Pb on the Zr site (PbZr) in monoclinic ZrO₂ [P2₁/c, no. 14] was studied in r²SCAN with HSE06 band edges (remark: such peaks were too low in GaN), where its emission peak if radiative (hole capture at charge -2) equals 2.13 eV. Within rev-vdW-DF2, the dissociation of adsorbed TiNF₂ into adsorbed TiNF and F on the N/Ti-terminated TiN(100) surface (remark: this method missed its lab check) is found to have an activation barrier from the adsorbed reactant of 2.03 eV. a PtS₂ monolayer on a polar α-In₂Se₃ monolayer (2×2/√3×√3 stacking, 30° rotation, mismatch taken up by the polar layer, its sixfold-coordinated side facing PtS₂ and its dipole pointing away) was studied in optB86b-vdW (remark: not checked against measurements), where its valence band maximum relative to the vacuum above equals -6.322 eV and its conduction band minimum relative to the vacuum above equals -5.714 eV. WF6 adsorbed on a full inhibitor layer of acetic acid (bound by AcOH + OH* → C2H3O2* + H2O; 3.4 per nm²) on amorphous SiO2 with 4.1 OH per nm² (1.45 nm² cell) was studied in r²SCAN+rVV10 (remark: one patch of a glass that a learned potential made; the slab has a lower form), where its shortest distance from the molecule's F to the surface's Si equals 3.24 Å, its height of the precursor's W above the undisturbed layer's top heavy atom equals -0.2 Å and its net Bader charge of the adsorbed molecule equals -0.02 e. gaseous Ni(N2) (name: (dinitrogen)nickel) was studied in binary-encounter-Bethe (BEB) theory on Hartree-Fock orbitals with an ωB97M-V threshold (remark: not checked against measurements; its ionization threshold is unsure; Hartree-Fock's electronic state may differ from DFT's), where its peak total electron-impact ionization cross section equals 5.96 Å² and its electron energy at the peak of the ionization cross section equals 100 eV. Within r²SCAN+rVV10, a single CO molecule on freestanding graphene with a pore formed by removing one six-carbon ring and substituting N for the 6 edge atoms is found to have a zero-point correction to the energy relative to the free gas (at the transition state for passing through) of 0.039 eV. gaseous SnH2(CO) (name: carbonyldihydridotin) was studied in binary-encounter-Bethe (BEB) theory on Hartree-Fock orbitals with an ωB97M-V threshold (remark: not checked against measurements), where its total electron-impact ionization cross section at 70 eV equals 7.79 Å², its total electron-impact ionization cross section at 100 eV equals 7.29 Å², its total electron-impact ionization cross section at 200 eV equals 5.52 Å², its total electron-impact ionization cross section at 500 eV equals 3.16 Å² and its total electron-impact ionization cross section at 1000 eV equals 1.90 Å². Within harmonic transition-state theory on rev-vdW-DF2, the surface reaction NH(ads) → H(ads) + N(ads) on Cu(111) (remark: this method missed its lab check on barriers) is found to have a log10 of the forward rate constant in s⁻¹ (200 °C) of -7.5, a log10 of the forward rate constant in s⁻¹ (300 °C) of -3.9, a log10 of the forward rate constant in s⁻¹ (400 °C) of -1.3 and a log10 of the backward rate constant in s⁻¹ (300 °C, per site at unit coverages) of 6.1. Within RPBE//r²SCAN+rVV10, the reaction HfI2* + Cl* + HI(g) → HfI3* + HCl(g) at a top Hf atom (originally bonded to 4 O and 3 Cl) on HfO₂(1̄11) (monoclinic, chlorinated surface, 9.2 Cl/nm²) (1.31 nm² supercell) (remark: not checked against measurements; includes the strain of a crowded layer; may include a rearrangement of the surface) is found to have a reaction energy of the ligand's uptake of -0.46 eV. A C atom (bonded to H and 2 O, and to Ru of the surface) of intact adsorbed HCOOH on bare RuAl(110) (coverage 1.00 per nm²) was studied in RPBE ΔSCF on r²SCAN+rVV10 geometries (remark: not checked against measurements; at best metastable, as a reacted form is lower), where its core-level C 1s binding-energy shift (relative to C bonded to H and 2 O in gaseous HCOOH, after adding the adsorbate-free surface's work function) equals -4.29 eV. An interstitial Cu atom (Cuᵢ) in β-Ga₂O₃ was studied in G0W0 from r²SCAN + r²SCAN relaxation energies (remark: a lower state may be missing; less sure for a partly filled d or f shell; the host's gap may be too narrow; not converged with the cell's size; not checked against measurements), where its transition level above valence band (+2/+1) equals 1.53 eV. Within RPBE//rev-vdW-DF2, CH₃CCCCH₃(ads) → CH₃CCCCH₂(ads) + H(ads) on the Mo(110) surface (remark: not checked against measurements) is found to have a reaction energy (each species adsorbed separately) of -0.01 eV.